First-principles data

MoVTe4 (molybdenum vanadium telluride) in P-3m1, #164, neutral antisite Mo on the Te sublattice (site 3 of 4), 36-atom cell, from the pure elements by r2SCAN+rVV10 (remark: doubtful) -> E_form 3.17 eV
Zr2Al2Si2C5 in R-3m, #166, neutral Al vacancy, 33-atom cell, from the pure elements by DFT (PBEsol) -> E_form 4.08 eV
Sr2Mg5In3 intermetallic in P-4m2, #115, neutral Mg vacancy (site 4 of 4), 30-atom cell, from the pure elements by DFT (r2SCAN) -> E_form 0.58 eV
Cd2Zn5S7 (cadmium zinc sulfide) in R3m, #160, neutral Zn vacancy (site 1 of 5), 42-atom cell, from the pure elements by DFT (r2SCAN) -> E_form 4.51 eV
Sc5As4Se in Immm, #71, neutral Sc vacancy (site 2 of 3), 30-atom cell, from the pure elements by hybrid DFT (HSE06) (remark: doubtful: it includes the strain energy of another functional's geometry) -> E_form 4.36 eV
W2RuCuAl4 intermetallic in Pmm2, #25, neutral antisite Cu on the W sublattice (12-fold site), 32-atom cell, from the pure elements by r2SCAN+SOC -> E_form -0.15 eV
Ag7Cu intermetallic in P-1, #2, neutral antisite Cu on the Ag sublattice (site 1 of 4), 24-atom cell, Cu-rich by r2SCAN+SOC (remark: doubtful: it includes the strain energy of another functional's geometry) -> E_form 0.41 eV
Nb3V2N5 (niobium vanadium nitride) in P-6m2, #187, neutral N vacancy (next to 3 Nb and 3 V), 40-atom cell, from the pure elements by PET-OMat-S (machine-learned potential) -> E_form 3.41 eV